Computed values

Crystal & Symmetry & Case & Functional & Remark & Electronic density of states near the Fermi level (within about 0.2 eV) [states/eV per atom] & Spin polarisation in the vicinity of the Fermi level [%] & Largest local magnetic moment (spin contribution) [μ_B] \\
\hline
MnPt3Cu & Cmcm & (010) surface, 9.2 Å film & r2SCAN+rVV10 & not the ground state & 0.885 & 24.20 & 3.998 \\